Computed values

Compound & Symmetry & System & Functional & Remark & Isotropic ⁶⁹Ga hyperfine coupling a [MHz] & Axial ⁶⁹Ga hyperfine coupling b (A∥ = a + 2b) [MHz] \\
\hline
α-gallium(III) nitride & - & zinc–magnesium defect pair (ZnGa–MgGa), charge -1, spin 1/2, about C1 symmetry, nucleus: Ga with 4 N at 1.92 to 1.96 Å, 3.64 Å from the atom with the most spin & HSE06 & the isotropic part lacks core polarization & -22.2 & 0.46 \\
β-Ga2O3 & C2/m & Li on Ga's site next to Si on Ga's site, charge +1, spin 1, on the Ga site with 4 O at a mean 1.84 Å and the Ga site with 4 O at a mean 1.84 Å, about C1 symmetry, nucleus: Ga with 4 O at 1.82 to 1.90 Å, 3.52 Å from the atom with the most spin & DD-PBE0 on HSE06 geometries & the isotropic part lacks core polarization & -39.9 & 0.70 \\
theta-aluminium oxide & C2/m, monoclinic & hafnium–gallium defect pair (HfAl–GaAl), charge 0, spin 1/2, on the Al site with 4 O at a mean 1.77 Å and the Al site with 6 O at a mean 1.93 Å, about C1 symmetry, nucleus: Ga with 4 O at 1.86 to 1.87 Å, part of the defect, 2.93 Å from the atom with the most spin & HSE06 & this charge is never the stable one; the isotropic part lacks core polarization & 588 & 28.3 \\
zincblende gallium(III) phosphide & F4̄3m, cubic & zinc–magnesium defect pair (ZnGa–MgGa), charge -1, spin 1/2, about Cs symmetry, nucleus: Ga with 4 P at 2.32 to 2.37 Å, 2.32 Å from the atom with the most spin, mean of 2 alike & PBEsol on HSE06 geometries & probably depends on the cell's size; the isotropic part lacks core polarization & -23.2 & -0.86 \\